First-principles data

Compound & Space group & System & Theory & Remark & Result & experimental value \\
\hline
parallel AbC BccB stacking of a GaSe-prototype AlSe layer on a PtSe$_2$ layer & - & stacking sequence read from the bottom up, capital letters denote anions, lattice-matched by strain & rev-vdW-DF2 with spin-orbit coupling & not checked against measurements & calculated E$_g$ 1.1 eV & - \\
bare amorphous Al2O3 & - & C atom (in C2H5S; bonded to 2 H, C and S) of reacted EtSH (split into C2H5S (on Al) and H (on O)), coverage 0.90 per nm² & HSE06 ΔSCF on r2SCAN+rVV10 geometries & not checked against measurements; one small patch, and a learned potential made the glass; other products may be lower & ΔBE(C 1s) relative to C bonded to 2 H, C and S in gaseous C2H5SH -1.20 eV & - \\
silicon vacancy near the interface between SiO$_2$ and Si$_{0.75}$Ge$_{0.25}$(001) strained to the Si lattice & - & in the Si$_{0.75}$Ge$_{0.25}$, 7.8 Å away from interface 1, site bonded to 1 germanium and 3 silicon atoms & HSE & one site in one model; this method missed its lab check & defect transition level above the valence band of Si$_{0.75}$Ge$_{0.25}$ for charge 0 → -1, without lattice relaxation after the transition 0.67 eV; E(q = -1, geometry of q = 0) − E(q = -1, relaxed geometry) 0.22 eV; defect transition level above the valence band of Si$_{0.75}$Ge$_{0.25}$ for charge -1 → 0, without lattice relaxation after the transition 0.15 eV; E(q = 0, geometry of q = -1) − E(q = 0, relaxed geometry) 0.29 eV; ΔQ (0/-1) 7.2 amu^½ Å & - \\
amorphous oxide of Ga and Zn in the atomic ratio 5:1 & - & Ga atom (bonded to 5 O; 3.09 Å from the defect) at an O vacancy (charge 0; the missing O was bonded to 3 Ga; nearest metals Ga at 1.2 Å, Ga at 1.7 Å, Ga at 2.6 Å, Ga at 3.1 Å and Ga at 3.1 Å) & LAK on r2SCAN geometries & such values missed their lab check; a learned potential made the glass; includes a lasting rearrangement of the glass & ⁷¹Ga QCC (C_Q) 22.1 MHz & - \\
zinc-blende GaP & F$\bar{4}$3m & Ga-on-P antisite defect (GaP), net spin moment: 2 μB for charge 0, 1 μB for charge -1 & r²SCAN & the spin is unsure & ΔQ (0/-1) 2.05 amu^½ Å; max. atomic displacement, 0/-1 0.12 angstrom & - \\
monoclinic HfO$_2$ & - & interstitial Ir atom (Ir$_\text{i}$), charge state +2, total spin 1/2, approximate point group Ci (-1) & HSE & - & total spin population on the Hf atoms 0.00 electrons; total spin population on the Ir atoms 0.78 electrons; total spin population on the O atoms 0.22 electrons & - \\
initially adsorbate-free Al(111) slab with Br added at an areal density of 4.8 nm⁻² & - & recoil ejection of AlBr2 from the surface, kick along the outward normal to the group AlBr2 as a whole, which has 1 Al-Al and 1 Al-Br bonds to the surface and whose Al lies 0.98 Å below the highest atom, 0.83 nm² cell at 0 K, one trajectory after a recoil of 4.764 eV, the departing fragment being the kicked atoms with any ligands that hung on them, less any that have broken away & r2SCAN molecular dynamics & - & rise of the departing fragment at 268.88 fs 3.51 angstrom; rise of the departing fragment at 413.02 fs 4.00 angstrom & - \\
amorphous Ga-Zn oxide (Ga:Zn = 1:5) & - & O atom (bonded to 1 Ga and 2 Zn; to 1 Ga and 3 Zn without the defect; 3.69 Å from the defect) at interstitial H (charge -1; as a hydroxyl; nearest metals Ga at 2.3 Å, Zn at 2.6 Å, Zn at 2.7 Å, Ga at 2.7 Å and Ga at 3.4 Å) & r²SCAN & not checked against measurements; a learned potential made the glass; metals trap two of the electrons, and in HSE06 such forms are almost never as stable as charge +1; without the cell's charged background, about 0.2 eV higher per unit of positive charge; with the core hole its sign may differ & O 1s binding energy shift in the initial-state approximation, relative to the O mean in the pristine film -0.23 eV; initial-state O 1s core-level binding energy shift relative to the same atom in the defect-free structure -0.10 eV & - \\
SiH$_3$ adsorbed on the I-precovered (5.6 nm⁻²), Si-terminated (112) surface of tetragonal MoSi$_2$ & - & supercell area of 1.24 nm² & optB88-vdW//rev-vdW-DF2 & the same calculation in rev-vdW-DF2 missed its lab check on clean surfaces; the surface itself rearranges; the search may have missed a lower arrangement of the layer & E$_f$ (vs. SiH$_4$(g), H$_2$(g)) -0.03 eV; change in adsorbate binding energy from the clean surface (positive = weakened, negative = strengthened) 0.77 eV & - \\
H_i at the Si$_3$N$_4$/GaN interface for both polarities of GaN & - & depth 5.0 Å in amorphous Si$_3$N$_4$ from interface 1 (Ga-polar (0001) GaN/a-Si$_3$N$_4$), q = +1: bonded to 1 N, q = -1: bonded to 1 Si & HSE & one site in one model; one charge is only metastable; its depth differs with its charge; this method missed its lab check & thermodynamic charge transition level ε(+1/0) referenced to the GaN valence band maximum 4.68 eV; E$_{CBM}$(GaN) − ε(+1/0) -1.47 eV; thermodynamic transition level ε(+1/0) relative to the valence band maximum of amorphous Si$_3$N$_4$ 4.30 eV; E$_C$ − E$_t$ (+1/0, a-Si$_3$N$_4$) 0.15 eV & - \\
trigonal Te & P3121 & interstitial Au & DD-RSH-CAM & - & distance between Au and its nearest neighbor Te in the +1 charge state 2.60 angstrom & - \\
otherwise H-covered 4H-SiC(11-20) & - & reaction SiH2Cl* + H* → SiH2* + HCl(g) (elimination from an adsorbed fragment; the group's Cl leaves with the other site's H) at two bonded surface atoms (Si-SiH2Cl and C-H), 1.07 nm² cell & transition-state theory on r2SCAN+rVV10 & not checked against measurements; the reference surface relaxed to a lower form & decimal log of the per-second rate constant for surmounting the reaction barrier at 1100 °C 0.4; decimal log of the per-second rate constant for surmounting the reaction barrier at 1350 °C 2.4; decimal log of the per-second rate constant for surmounting the reaction barrier at 1600 °C 3.9 & - \\
W & Im-3m & (411) surface, unreconstructed, vicinal to (211) & GGA-PBEsol & not checked against measurements & work function Φ 4.1 eV & work function 4.4 eV ((411) face, 298 K, recrystallized drawn wire, thermionic electron beam) \\
amorphous oxide of In and Zn in the atomic ratio 1:5 & - & O atom (bonded to 5 Zn; to 4 Zn without the defect; 3.37 Å from the defect) at interstitial H (charge -1; as a hydroxyl; nearest metals Zn at 2.0 Å, Zn at 2.3 Å, Zn at 2.5 Å, Zn at 2.5 Å and Zn at 2.8 Å) & LAK on r2SCAN geometries & such values missed their lab check; a learned potential made the glass; it may ionize in a larger cell; metals trap two of the electrons, and in HSE06 such forms are almost never as stable as charge +1 & ¹⁷O quadrupole coupling C_Q (eQV_zz/h) -2.05 MHz & - \\
bare Ru(0001) & - & ordered monolayer of the alkyne C12H5F17 (R-C≡CH → RCC* + ½ H2, R = 1H,1H,2H,2H-perfluorodecyl), 3.17 molecules per nm², 2 per cell & rev-vdW-DF2 & this kind of calculation missed its lab check & ML thickness (top atom of uncoated substrate to top atom of film, leaving out H) 13.7 angstrom & - \\
clean Co(0001) & - & surface Co atom (bonded to 9 Co, and to W of the adsorbate; 0.2 Å below the adsorbate-free surface's top heavy atom) beside reacted WCl6 (split into Cl4W (on Co) and 2 × Cl (on Co)), adsorption density 1.19 nm⁻² & PBEsol ΔSCF on r2SCAN+rVV10 geometries & its lab check passed, but had no case like this; its calibration, in a metal, may not carry over; other products may be lower; about the mean of a spin-split line & Co 2p3/2 core-level binding energy relative to E$_F$ (calibrated against one experimental peak) 778.68 eV & - \\